Si migration along the Si¹⁺–O–Si⁴⁺ path at the Si(111)/SiO₂ interface (model A, across 17, ∠Si–O–Si = 139°) by HSE06 (VASP, on relaxed structures, arrangements: 3) → E_form vs. the atom in crystalline Si 3.47 eV
P migration along the Si²⁺–O–Si²⁺ path at the Si(110)/SiO₂ interface (model A, across 24, Si–O–Si angle of 146°) by DFT-HSE06 → E_form vs. the atom in crystalline Si 3.95 eV, E_final − E_initial for the jump 0.860 eV, migration barrier 1.09 eV
Ge moving along the O-Si⁴⁺-O linkage at the boundary of SiO₂ with (110)-oriented silicon (structure D, around site 16, 129° and 152° Si-O-Si bridges) by HSE06 (VASP, on a learned potential's structure, mesh: 2) → E_form vs. the atom in crystalline Si 3.68 eV
O hop via Si(0)-Si(1+)-O (Si(001)/SiO₂ interface, model A, entry no. 16, r(Si-Si) = 2.34 Å, θ(Si-O-Si) = 139°) by r2SCAN (VASP, on a learned potential's structure, mesh: 4) → E_form vs. the atom in crystalline Si -0.36 eV